Computed values

Cd2Zn3S2Se3 in #44 (uniaxial [010] strain of -0.75%) was studied in hybrid DFT (HSE06), where its calculated Eg (direct) equals 2.018 eV. Within DFT (r2SCAN), RbLiZnSe2 in #119 is found to have a volume per atom of 24.4 Å³ per atom.